DFT results

Task: estimate the PET-OMat-S (machine-learned potential) result for rhombohedral Al$_5$As$_3$PSb (R3m, #160).
Answer: atomic volume 24.2 Å3/atom

Q: What does revPBE give for CaAu2O4 (I41/a)?
A: The ΔH$_f$ is -0.96 eV atom⁻¹.

Q: What does r²SCAN give for a (111)-oriented L12 Cu$_3$Pt surface (4.3 Å thick film)?
A: The surface energy per unit area is 1.66 J/m2.

Task: estimate the HSE06@PBE result for a (001)-oriented rocksalt OSr surface (Fm$\bar{3}$m, #225) (15.6 Å thick film).
Answer: EA 1.03 eV
Experimentally, OSr (Fm-3m) has an electron affinity of 1 eV.

Q: What does RPBE give for a (100)-oriented orthorhombic BaBiSr surface (Imm2, #44) (10.3 Å thick film)?
A: The WF is 2.24 eV.

Task: estimate the GGA-PBEsol result for a substitutional vanadium impurity at the zirconium site (next to 6 N) in trigonal CHfN$_2$Zr$_2$ (P3m1, #156) (1/8 substitution) (remark: doubtful).
Answer: degree of spin polarisation around E$_F$ 0.17 %

Q: What does LDA give for osbornite (NTi)?
A: The DOS within ~0.4 eV of E$_F$ is 0.395 states/eV per atom.

Q: What does GGA-PBE give for a film with its surfaces parallel to the (010) planes of GeNi$_2$Si (roughly 12 angstroms thick, using the ordered phase's crystallographic axes, outermost germanium atoms replaced by titanium)?
A: The mean nearest-neighbour distance is 2.339 Å, the z$_{max}$ − z$_{min}$ of the atomic positions is 10.14 Å and the separation between a replacement atom and the closest atom in the rest of the thin film is 2.435 Å.